L12 Co$_{3}$Ti (Pm$\bar{3}$m), point defect Sb$_{\mathrm{Co}}$, 1 out of 24 | PBEsol (remark: doubtful: the cells may be in different spin or electronic states, so their differences needn't come from the stated change) | mean distance from the doped site to its 12 nearest neighbours 2.620 Å | change in volume per atom 1.215 %
Au-Cu compound Au$_{5}$Cu$_{3}$ (Cmmm), point defect Cd$_{\mathrm{Au}}$ (site 1 of 3), 1 out of 20 | r²SCAN | mean distance from the doped site to its 12 nearest neighbours 2.839 Å | change in volume per atom 0.280 %
Au-Cu compound Au$_{2}$Cu (I4/mmm), point defect Pd$_{\mathrm{Au}}$, 1 out of 18 | r²SCAN | mean distance from the doped site to its 12 nearest neighbours 2.810 Å | change in volume per atom -0.661 %
FrTlCl$_{3}$ (francium thallium chloride) (R$\bar{3}$), point defect Ba$_{\mathrm{Fr}}$, 1 out of 6 | PBEsol (remark: doubtful: the result may have an error that comes from the set-up or the analysis) | mean distance from the doped site to its 12 nearest neighbours 3.661 Å